DFT-PBE run on β-BeO finished: ε_s = 7.1 [expt.: BeO (P63mc): static permittivity = 6.5 (298 K)]
PBE+D3(BJ) run on GeSi4C7 in P-6, +0.75% shear strain between [11-20] and [1-100] finished: strain energy per atom = 0.414 meV/atom, shearing stress = 1.361 GPa
MACE-MPA-0 (machine-learned potential) run on LiAuO in Fddd, No. 70 finished: ΔE_f = -1.00 eV atom⁻¹
LAK run on ZrSiC2 in P63mc (remark: doubtful: it includes the strain energy of another functional's geometry) finished: ΔE_f = -0.08 eV atom⁻¹